First-principles data

compound & symmetry & system & functional & remark & result \\
\hline
wurtzite aluminum nitride & #186 & Ti substituting for Al adjacent to O substituting for N (Ti_Al–O_N), charge -1, spin 3/2, about C1 symmetry, nucleus: Al with 3 N at 1.90 to 1.95 Å and 1 O at 1.91 Å, 2.85 Å from the atom with the most spin & r²SCAN on HSE06 geometries & - & quadrupole coupling eQVzz/h of ²⁷Al 5.98 MHz; net spin on the atom (in its Voronoi cell) 0.203 electrons \\
Cl replacing Cu at the Σ5 [001](310) symmetrical tilt boundary of fcc Cu & - & areal density of 1 Cl per 0.20 nm² of interface, extension normal to the interface at 0 K, in-plane cell vectors frozen, 40-site bicrystal, minimum width 3.6 Å, interfaces 12 Å apart, strain relative to the Cl-free bicrystal length, tensile stress positive & r2SCAN & not fully relaxed & normal stress (at 12.75% strain) 6.2 GPa; normal stress (at 13.5% strain) 4.8 GPa; normal stress (at 15% strain) 5.3 GPa \\
α-cristobalite SiO2(101) with 4.9 single silanols per nm² & - & reaction O-Sb(OEt)2* + H → O-Sb(OEt)(OCHMe)* + H2 (hydrogen abstraction by a radical; following O-H* + Sb(OEt)3 → O-Sb(OEt)2* + EtOH; the grafted Sb is bonded to one O of the surface), 1.63 nm² cell & RPBE//r²SCAN+rVV10 & not checked against measurements & adsorption energy before reaction (negative if bound) 0.07 eV; reaction energy (from the separated reactants to the separated products) -0.56 eV; reaction energy (from the separated reactants to the adsorbed products, before desorption) -0.55 eV; desorption energy of the gaseous product -0.01 eV \\
ZrC (zirconium carbide) & #225 & Na dissolved, chemical-potential range limited by precipitation of the pure elements or by vacancies forming spontaneously, without other compounds as competing phases & optB86b-vdW on r²SCAN geometries & the same calculation in r2SCAN missed its lab check & equilibrium activation energy of diffusion by Zr vacancies, from its most stable site (Zr-rich) 10.28 eV; equilibrium activation energy of diffusion by Zr vacancies, from its most stable site (C-rich) 9.09 eV \\
•In≡P2O dangling bond with an added F, near the HfO2/InP(001) interface with In termination & - & in InP, 1.0 Å from the lower cation-terminated InP(001)/HfO2 interface (no. 2) & HSE06 & one site in one model; the site was built around H, so may be tight; a lower structure may be missing; the passivant doesn't stay bonded at the defect; the defect moves or rebonds away from this site; its depth differs with its charge; not checked against measurements & binding energy (positive if bound) relative to interstitial F 7.3 Å into the InP (Fermi level at the VBM of InP) 1.58 eV; binding energy (positive if bound) relative to interstitial F 7.3 Å into the InP (Fermi level at mid-gap of InP) 1.04 eV \\
SiH3* → SiH2* + H* on Si-terminated IrSi(011) (b < a < c) with 15.3 Si nm⁻² preadsorbed & - & surface cell area 1.57 nm² & optB88-vdW//rev-vdW-DF2 & the same calculation in rev-vdW-DF2 missed its lab check on clean surfaces' barriers; the layer is metastable & activation barrier from the adsorbed reactant 0.87 eV \\
4H-silicon carbide & - & Ti substituting for Si adjacent to a Si antisite on the C site (Ti_Si–Si_C), 4H polytype, charge -1, spin 1/2, on the quasi-cubic site of C and the quasi-cubic site of Si, about Cs symmetry, nucleus: C with 4 Si at 1.87 to 1.89 Å, 3.99 Å from the atom with the most spin, mean of 2 alike & DD-PBE0 on HSE06 geometries & - & isotropic ¹³C hyperfine coupling a 25.0 MHz; axial ¹³C hyperfine coupling b (A∥ = a + 2b) 1.05 MHz; net spin on the atom (in its Voronoi cell) 0.013 electrons \\
HI* → H* + I* on CO-precovered Ru(0001) (9.8 CO/nm²) & - & surface cell area 1.02 nm² & r²SCAN+rVV10//rev-vdW-DF2 & the same calculation in rev-vdW-DF2 missed its lab check on clean surfaces' barriers; the clean surface's value is doubtful; the saddle is mainly another motion than the bond's breaking & energy of the transition state less that on the clean surface, both relative to the gas 0.16 eV \\
Mo on Si's site near the interface of amorphous SiO2 on monolayer MoS2 & - & 4.2 Å into the amorphous SiO2 from interface 2, at a site bonded to 4 O & HISS & one site in one model; shallow levels aren't counted & stable charge with the Fermi level at the VBM of monolayer MoS2 1 e; stable charge with the Fermi level at the CBM of monolayer MoS2 0.00 e \\
gaseous CoCp(vtms) & - & name: (cyclopentadienyl)(vinyltrimethylsilane)cobalt & binary-encounter-Bethe (BEB) theory on Hartree-Fock orbitals with an ωB97M-V threshold & not checked against measurements & total electron-impact ionization cross section at 8 eV 0.0518 Å²; total electron-impact ionization cross section at 10 eV 0.756 Å²; total electron-impact ionization cross section at 12 eV 1.93 Å²; total electron-impact ionization cross section at 15 eV 4.47 Å²; total electron-impact ionization cross section at 20 eV 10.5 Å²; total electron-impact ionization cross section at 30 eV 19.6 Å² \\
SiI3N(CH3)2* → SiI2N(CH3)2* + I* on the Mo/Si-terminated (110) surface of tetragonal MoSi2 & - & - & r²SCAN+rVV10//rev-vdW-DF2 & the same calculation in rev-vdW-DF2 missed its lab check; only an estimate, as no saddle converged; further bonds break past the saddle & activation barrier from the adsorbed reactant 0.08 eV; energy of the transition state relative to the gas-phase reactant -2.67 eV \\
gaseous CH2 & - & name: methylene & binary-encounter-Bethe (BEB) theory on G0W0 levels//ωB97X-D3(BJ) & not checked against measurements & total electron-impact ionization cross section at 12 eV 0.131 Å²; total electron-impact ionization cross section at 15 eV 0.457 Å²; total electron-impact ionization cross section at 20 eV 1.05 Å²; total electron-impact ionization cross section at 30 eV 2.01 Å²; total electron-impact ionization cross section at 50 eV 2.76 Å²; total electron-impact ionization cross section at 70 eV 2.90 Å² \\